Computed values

diffusion of the interstitial H along the (101)[010] symmetric tilt grain boundary in θ-CuAl2
functional: DFT (PBEsol)
remark: not checked against measurements; a lower structure of the clean boundary exists
defect segregation energy with respect to bulk CuAl$_2$ (negative = bound): -0.08 eV